| crystal | space group | theory | result |
|---|---|---|---|
| vanadium silicide (V5Si) | Cmmm, No. 65 | r2SCAN | stiffness coefficient c44 95.0 GPa; stiffness coefficient c55 99.0 GPa; stiffness coefficient c66 55.4 GPa |
| Ta4C3 | R3m | r2SCAN | mean Ta Bader volume 13.1 Å^3; mean C Bader volume 11.2 Å^3 |
| Ba2CrNpS6 | C2/m | r2SCAN | ΔEf -1.80 eV atom⁻¹ |
| Th(SO4)2·9H2O | P21/m, No. 11 | r²SCAN+rVV10 | Th 6d PDOS per atom integrated over occupied states 1.3; thorium 6d band centre (filled states only, valence band top at zero) -4.02 eV; Th 5f PDOS per atom integrated over occupied states 0.5; thorium 5f band centre (filled states only, valence band top at zero) -2.74 eV; H 1s PDOS per atom integrated over occupied states 0.4; hydrogen 1s band centre (filled states only, valence band top at zero) -6.53 eV |